First-principles data

formula	space group	case	method	remark	result
monoclinic HfZnNa$_2$O$_4$	C2/m	-	LDA	-	theoretical min. direct gap 3.239 eV
cadmium(II) selenide	-	film with its surfaces parallel to the (110) planes, thickness of about 9 Å, with substitution of the outermost Se by Te	PBE	-	⟨d$_{NN}$⟩ 2.670 Å; height difference Δz between the highest and lowest atoms 7.519 Å; nearest-neighbour separation between a substitutional atom and the host film 2.770 Å
γ-GaSe	R3m	Bi substituting for Se (site 1 of 2), under +2% of biaxial strain in the (0001) plane, 1 in 14	r2SCAN	doubtful: it includes the strain energy of another functional's geometry	substitution energy 2.14 eV
Rb2NaCoF6	Fm-3m	(110) surface, 6.1 Å film	SevenNet-l3i5 (machine-learned potential)	-	γ$_{surf}$ 0.44 J m⁻²
rhombohedral Sb	R-3m	-	r2SCAN	doubtful	electronic DOS in a window of about ±0.2 eV centered on the Fermi energy 0.056 states/eV per atom
tetragonal ordered W$_{0.5}$Mo$_{0.5}$Ge$_{0.5}$Si$_{1.5}$	P4mm	$\mathrm{Zn_{Si}}$ center (next to 4 Ge, 4 Mo, 1 Si and 1 W), +2% equibiaxial strain parallel to (001), Zn doping level 8.33%	LDA	-	unit-cell parameter a 3.277 Å; c lattice constant 7.880 Å; doped-site bond distance d$_{avg}$, averaged over the 10 nearest neighbours 2.670 Å; volume change per atom 0.713 %
orthorhombic PtTiSi$_2$(100) surface	Pmn2$_1$	8.0 Å thick	r2SCAN	-	⟨d$_{NN}$⟩ 2.496 Å; z$_{max}$ − z$_{min}$ of the slab's atomic positions 6.206 Å; minimum interatomic distance 2.441 Å
Hf3Ti2N5	C2/m	P substituting for N (site 1 of 3), 1 in 15	PBE	-	electronic DOS in a window of about ±0.4 eV centered on the Fermi energy 0.393 states/eV per atom